Simulation summary

hexagonal Al1 Se1 (space group P63/mmc) by optB86b-vdW → net spin moment 0.00 Bohr magnetons per atom
Y4ZnSi3 (space group Pmm2) by r2SCAN (remark: the magnetic order is undecided) → net spin moment 0.12 Bohr magnetons per atom
tetragonal Ba1 Bi2 O9 Ta2 (space group I4/mmm) by r2SCAN → net spin moment 0.00 Bohr magnetons per atom
La3Te2S (space group P-3m1) by r2SCAN+rVV10 → net spin moment 0.00 Bohr magnetons per atom
cubic Ca6 O8 Pb1 (space group Fm-3m) by r2SCAN → net spin moment 0.00 Bohr magnetons per atom
Sr2OTe (space group P4/nmm) by r2SCAN → net spin moment 0.00 Bohr magnetons per atom
trigonal Cl1 La1 Ni1 (space group P-3m1) by r2SCAN+rVV10 → net spin moment 0.00 Bohr magnetons per atom
ScTi2N3 (space group Immm) by r2SCAN → net spin moment 0.00 Bohr magnetons per atom
tetragonal Al5 Zn1 (space group P4/mmm) by vdW-DF3-opt2 → net spin moment 0.00 Bohr magnetons per atom
monoclinic O4 Sn1 Zr1 (space group P2/c) by PBE0 → net spin moment 0.00 Bohr magnetons per atom
cubic Ca1 O4 Sc2 (space group Fd-3m) by r2SCAN+U → net spin moment 0.00 Bohr magnetons per atom
tetragonal Ag1 Ga1 Hg2 Te4 (space group I-42m) by r2SCAN → net spin moment 0.00 Bohr magnetons per atom